Calculated properties

In₂Ga₂PSb₃ (P4̄m2) was studied in DFT (PBEsol), where its shear modulus (Hill average) equals 27.43 GPa, its Young's modulus (Hill average) equals 69.99 GPa, its elastic constant C11 equals 93.19 GPa, its elastic constant C12 equals 23.36 GPa, its elastic constant C13 equals 39.12 GPa and its elastic constant C33 equals 78.40 GPa.
Within PET-OMAD-S (machine-learned potential), Sn2GeSi (P-6m2) is found to have a shear modulus (Hill average) of 26.65 GPa, a Young's modulus (Hill average) of 68.47 GPa, an elastic constant C11 of 91.19 GPa, an elastic constant C12 of 37.44 GPa, an elastic constant C13 of 29.05 GPa and an elastic constant C33 of 103.1 GPa.
Within PET-OMat-S (machine-learned potential), InGa3AsSb3 (Amm2) is found to have a shear modulus (Hill average) of 26.31 GPa, a Young's modulus (Hill average) of 65.96 GPa, a Poisson's ratio (Hill average) of 0.254, a Vickers hardness (empirical estimate) of 3.972 GPa, a longitudinal speed of sound in a polycrystal of 3.877 km/s and a transverse speed of sound in a polycrystal of 2.227 km/s.
Cu (Fm-3m) was studied in MACE-MPA-0 (machine-learned potential), where its shear modulus (Hill average) equals 45.76 GPa, its Young's modulus (Hill average) equals 122.9 GPa, its elastic constant C11 equals 157.6 GPa, its elastic constant C12 equals 117.4 GPa, its elastic constant C44 equals 78.57 GPa and its Poisson's ratio (Hill average) equals 0.343. As measured, Cu (Fm-3m) has a shear modulus of 48 GPa (bulk), a Young's modulus of 124 GPa (fcc), a C11 of 168.4 GPa (cubic, single crystal, 298 K), a C12 of 121 GPa (fcc, single crystal, 298 K), a C44 of 75.4 GPa (fcc) and a Poisson's ratio of 0.33 (fcc, polycrystal).